InCr4NiSe8 (F-43m, cubic), neutral native indium interstitial (In(i)), 28-site supercell, all Δμ = 0 relative to the elemental phases | SevenNet-l3i5 (machine-learned potential) | defect formation energy: 1.0 eV
Nb5Si2P (Fmmm, orthorhombic), neutral vacancy on the niobium sublattice (V(Nb)) (4-fold site), 32-site supercell, all Δμ = 0 relative to the elemental phases | DFT (PBEsol) | defect formation energy: 2.0 eV
InAl2N2P (Cm, monoclinic), neutral native phosphorus interstitial (P(i)), 36-site supercell, all Δμ = 0 relative to the elemental phases | DFT (PBEsol) | defect formation energy: 3.2 eV
ScV4Al8 (I4/mmm, tetragonal), neutral vacancy on the vanadium sublattice (v(V)), 26-site supercell, all Δμ = 0 relative to the elemental phases | HSE06 hybrid DFT (remark: doubtful: it includes the strain energy of another functional's geometry) | defect formation energy: 2.4 eV
Ga2SeS (Cm, monoclinic), neutral vacancy on the gallium sublattice (V(Ga)) (site 6 of 6), 36-site supercell, all Δμ = 0 relative to the elemental phases | rVV10 | defect formation energy: 2.4 eV
L21 NbNi2Sn, neutral vacancy on the niobium sublattice (V(Nb)), 32-site supercell, all Δμ = 0 relative to the elemental phases | r2SCAN+rVV10 | defect formation energy: 0.5 eV
Ca2PtO4 (Cmmm, orthorhombic), neutral vacancy on the oxygen sublattice (V(O)) (4-fold site), 28-site supercell, all Δμ = 0 relative to the elemental phases | r2SCAN+D3(BJ) | defect formation energy: 3.0 eV
Zr5Ge3N (P63/mcm, hexagonal), neutral vacancy on the nitrogen sublattice (V(N)), 36-site supercell, all Δμ = 0 relative to the elemental phases | HSE06 hybrid DFT (remark: doubtful: it includes the strain energy of another functional's geometry) | defect formation energy: 3.0 eV
Cs4HClBr2 (P2/m, monoclinic), neutral vacancy on the bromine sublattice (V(Br)) (site 2 of 2), 32-site supercell, all Δμ = 0 relative to the elemental phases | DFT-LDA (remark: doubtful: it includes the strain energy of another functional's geometry) | defect formation energy: 4.5 eV
Ag2CdSnS2Se2 (C2, monoclinic), neutral native tin interstitial (Sn(i)), 32-site supercell, all Δμ = 0 relative to the elemental phases | DFT (PBEsol) | defect formation energy: 1.0 eV
Cd6S2SeTe3 (P3m1), neutral Cd vacancy (site 6 of 6), 36-atom cell, from the pure elements | r2SCAN+rVV10 | defect formation energy: 3.2 eV
SrMg4La5 (P4/mmm, tetragonal), neutral vacancy on the magnesium sublattice (V(Mg)) (site 1 of 2), 40-site supercell, all Δμ = 0 relative to the elemental phases | DFT (PBEsol) | defect formation energy: 1.4 eV